Simulation summary

HfSi$_3$O$_8$ (#5) by GGA-PBE -> volume per atom 18 A^3/atom
CaBGeP (P4/nmm) by MACE-MPA-0 (machine-learned potential) -> VRH shear modulus G 20.96 GPa, Hill Young's modulus E$_H$ 55.91 GPa, elastic stiffness coefficient c$_{11}$ 85.87 GPa, elastic stiffness coefficient c$_{12}$ 72.50 GPa, elastic stiffness coefficient c$_{13}$ 26.63 GPa, elastic stiffness coefficient c$_{33}$ 89.72 GPa
TiWAs$_2$ (#44), (010) plane strained biaxially by -1% by GGA-PBEsol -> theoretical energy band gap 0.0 eV
beta-Sn3N4 (P63/m) by r2SCAN meta-GGA (remark: doubtful) -> hole eff. mass (directional harmonic avg.) 2.408 mₑ
CdSbSnBr (#59), uniaxial [010] strain of +1.5% by PBEsol+SOC -> electronic density of states near the Fermi level (within about 0.2 eV) 0.284 states/eV per atom
MoIr (#166), (0001) plane strained biaxially by +4.5% by SevenNet-0 (machine-learned potential) -> strain energy 73.43 meV/atom, half-trace of the in-plane stress tensor (compression negative) 15.76 GPa
PZT 50/50 (Pb$_2$ZrTiO$_6$) (#99) by AM05 (remark: doubtful: it includes the strain energy of another functional's geometry) -> enthalpy of formation -2.5 eV per atom
Na$_3$Li$_2$CoO$_4$ (#31) by PBE+U -> enthalpy of formation -1.7 eV per atom
RuCoPtSi6 (I4mm) by PET-OMat-S (machine-learned potential) -> elastic stiffness coefficient c$_{44}$ 46.77 GPa
InSbSe$_3$ (#160), (0001) plane strained biaxially by -0.75% by rVV10 -> electron band mass 0.21 mₑ
NaLiI6O16 (P-4), +1.6% biaxial strain in the (100) plane, other dimensions held by r2SCAN+D3(BJ)-ATM (remark: doubtful) -> electron band mass 1.28 mₑ
BC$_2$N (#17), uniaxial [001] strain of +2% by MACE-MPA-0+D3(BJ) (machine-learned potential) -> volume per atom 6 A^3/atom